Computed values

1. Mg₃O₄Zn (P-43m, no. 215), O-site P, 1 in 16: RS-DDH (remark: doubtful: the run may have ended in a false, metastable or unconverged electronic or spin state) computed largest spacing between adjacent energy levels near the Fermi level 1.977 eV, computed energy gap between occupied and unoccupied states 0.000 eV, largest local spin magnetic moment μ_spin 0.352 μ_B
2. PtS₃SeTi (Cm, no. 8): HSE06+D3(BJ) computed largest spacing between adjacent energy levels near the Fermi level 0.983 eV, computed energy gap between occupied and unoccupied states 0.983 eV
3. Ba₂HgS₃ (Pnma, no. 62), S-site P (site 3 of 3), 8.33% P: HSE06 (remark: doubtful) computed largest spacing between adjacent energy levels near the Fermi level 1.003 eV
4. Ca₂N₃V (Cmc2₁, no. 36), neutral N vacancy (5-fold site), 36-atom cell: HSE06 (remark: doubtful) computed largest spacing between adjacent energy levels near the Fermi level 1.661 eV